1. Ni4SnSiO8 (F-43m), at 4 GPa: DD-r²SCANH calculated band gap 3.5 eV